Calculated properties

| formula | symmetry | method | theoretical largest gap near E<sub>F</sub> [eV] | theoretical energy gap between occupied and unoccupied states [eV] |
|---|---|---|---|---|
| MgSnGeO<sub>5</sub> | No. 38 | hybrid DFT (HSE06) | 3.680 | 3.680 |